DFT results

| Crystal | Symmetry | Case | Theory | Result |
|---|---|---|---|---|
| CoTi$_{7}$ | Pm$\bar{3}$, cubic | - | optB88-vdW | mean density of states in a window of roughly ±0.2 eV centred on E$_{F}$ 1.841 states/eV per atom |
| ThCr2Si2-type Pd$_{2}$BaAs$_{2}$ | - | at 3 gigapascals | GGA-PBEsol | mean density of states in a window of roughly ±0.2 eV centred on E$_{F}$ 0.420 states/eV per atom |
| WC | P4/nmm | +0.75% biaxial strain in the (100) plane | DFT-LDA | mean density of states in a window of roughly ±0.2 eV centred on E$_{F}$ 0.489 states/eV per atom; average v$_{F}$ 6.987 10⁵ m/s |
| CuLaMg$_{2}$Ba | P4/mmm, tetragonal | - | r²SCAN | mean density of states in a window of roughly ±0.2 eV centred on E$_{F}$ 0.869 states/eV per atom |